Calculated properties

compound & space group & system & method & remark & result \\
\hline
rhombohedral BAlAsSb & R3m & - & DFT-PBEsol & - & formation energy 0.05 eV atom⁻¹ \\
Mn6AlSnC2 & P4/mmm & - & DFT (LDA) & - & near-Fermi-level density of states (DOS, window half-width ≈ 0.2 eV) 0.765 states/eV per atom; spin polarisation near the Fermi level -37.36 %; maximum local spin moment 1.107 Bohr magnetons \\
In2GaAlSe6 & Cm & - & DFT-PBEsol & - & crystal density 5.528 g/cc; average nearest-neighbor distance 2.527 Å; length of lattice vector a 16.30 Å; b-axis length 3.931 Å; c lattice constant 7.692 Å; conventional-cell β 102.7 degrees \\
rhombohedral SiGe & R$\bar{3}$m & - & PET-OMAD-S (machine-learned potential) & - & B$_{0}$ 76 GPa \\
cubic PtCu & Pm$\bar{3}$m & - & PW91 & - & near-Fermi-level density of states (DOS, window half-width ≈ 0.2 eV) 1.011 states/eV per atom; Fermi-surface average of v$_{F}$ 3.152 10⁵ m/s; ΔE relative to Cmmm -11.00 meV per atom \\
β-tridymite SiO$_{2}$ & P6$_{3}$/mmc & shear strain of +1.5% between the [0001] and [1$\bar{1}$00] directions & non-SCC DFTB (tight binding) & - & strain energy 0.541 meV per atom; tangential stress 0.713 GPa \\
tetragonal YPt$_{2}$InP & P4/nmm & - & DFT-PBEsol & without LO-TO splitting & ω$_{max}$(Γ) 349 cm-1 \\
AuCuSn2 & P3m1 & +2% uniaxial strain along [0001] & DFT (r2SCAN) & - & length of lattice vector a 4.233 Å; c lattice constant 16.19 Å; crystal density 9.873 g/cc; average nearest-neighbor distance 2.687 Å; minimum first-shell distance around Sn 2.732 Å; longest Sn bond length in the first coordination shell 2.856 Å \\
tetragonal LiAgCl$_{2}$ & P4/mmm & - & DFT-PBEsol & - & crystal density 4.050 g/cc; average nearest-neighbor distance 2.670 Å; length of lattice vector a 3.775 Å; c lattice constant 5.342 Å; mean bond length between the Li site and its 6 nearest neighbours 2.670 Å \\
cubic LuCu$_{5}$ & F$\bar{4}$3m & under biaxial strain of +1% in the (001) plane & DFT-PBEsol & - & crystal density 9.920 g/cc; average nearest-neighbor distance 2.554 Å; minimum first-shell distance around Cu 2.414 Å; longest Cu bond length in the first coordination shell 2.992 Å; ε$_{zz}$ (z normal to the (001) plane) -1.203 % \\
SnPtS$_{4}$ & - & two-dimensional crystal, both in-plane lattice constants changed by -1% & DFT-PBE & - & calculated electronic band gap 1.21 eV \\
tetragonal TaNiAl$_{2}$ & I$\bar{4}$m2 & +2% uniaxial deformation along [110] & PET-MAD-S 1.6 (machine-learned potential) & - & strain energy 5.455 meV per atom; axial stress under uniaxial loading (tensile positive) 5.780 GPa \\
monoclinic CrTiCN & Cm & - & revPBE & - & near-Fermi-level density of states (DOS, window half-width ≈ 0.4 eV) 0.328 states/eV per atom; maximum local spin moment 1.782 Bohr magnetons \\
trigonal InYO$_{3}$ & P3m1 & - & mBJ & doubtful & hole effective mass (harmonic mean over directions) 1.436 mₑ \\
orthorhombic Ag$_{2}$ZnMnF$_{7}$ & Imma & - & DFT (r2SCAN) & - & maximum local spin moment 3.760 Bohr magnetons \\
orthorhombic PbSnSe$_{2}$ & Pmm2 & - & DFT-PBEsol & - & calculated electronic band gap 0.00 eV \\
rhombohedral As1 Br1 Mg2 & R$\bar{3}$m & +0.5% isotropic strain within the (10$\bar{1}$0) plane & TPSS & - & calculated electronic band gap 0.81 eV \\
trigonal WTa$_{3}$S$_{2}$Se$_{6}$ & P3m1 & - & rVV10 & doubtful & near-Fermi-level density of states (DOS, window half-width ≈ 0.4 eV) 0.509 states/eV per atom \\
Cu2TeSe & P-6m2 & - & MACE-MPA-0 (machine-learned potential) & doubtful: it relaxed to a cell whose proportions differ from the given one's by over 8% & mean atomic volume 19.2 Å3/atom \\
cubic Mg$_{4}$Te$_{3}$Se & P$\bar{4}$3m & - & DFT (LDA) & - & B$_{0}$ 41 GPa \\
rhombohedral SnSi$_{3}$ & R$\bar{3}$m & - & PET-OMAD-S (machine-learned potential) & without LO-TO splitting & ω$_{max}$(Γ) 505 cm-1 \\
Hf$_{4}$ZrSnS$_{12}$ & - & two-dimensional crystal & DFT-PBEsol & - & valence band maximum below the vacuum level 6.41 eV \\
orthorhombic CoAl$_{2}$ & Fddd & - & DFT-PBEsol & - & formation energy -0.44 eV atom⁻¹ \\
cubic Cd$_{3}$ZnS$_{4}$ & P$\bar{4}$3m & under biaxial strain of +1% in the (001) plane & revPBE+U & - & calculated min. direct gap 1.501 eV \\
trigonal Co$_{2}$Ni$_{2}$CuPd & P3m1 & -1% uniaxial deformation along [0001] & MACE-MPA-0 (machine-learned potential) & - & mean atomic volume 12.0 Å3/atom \\
AuMgPt4 & P-6 & - & DFT-PBEsol & - & formation energy -0.32 eV atom⁻¹ \\
Mn2OSe & P-4m2 & - & PET-OMat-S (machine-learned potential) & - & shear modulus (VRH average) 16.88 GPa; Hill-averaged Young's modulus 46.64 GPa \\
cubic Au$_{3}$Si & Fm$\bar{3}$m & - & DFT-PBEsol & - & formation energy 0.12 eV atom⁻¹ \\
Ag2Pb & Fm-3m & - & DFT-PBE & without LO-TO splitting & ω$_{max}$(Γ) 115 cm-1 \\
KF & Fm-3m & +1.6% biaxial strain in the (001) plane & DFT (LDA) & - & lowest zone-centre optic mode frequency (negative when imaginary) 187.5 cm-1 \\
monoclinic HfTiNbRuN$_{4}$ & P2/m & - & DFT-PBEsol & - & near-Fermi-level density of states (DOS, window half-width ≈ 0.2 eV) 0.742 states/eV per atom \\
monoclinic ScAl$_{3}$N$_{4}$ & Pm & - & PET-MAD-S 1.6+D3(BJ) (machine-learned potential) & - & mean atomic volume 11.2 Å3/atom \\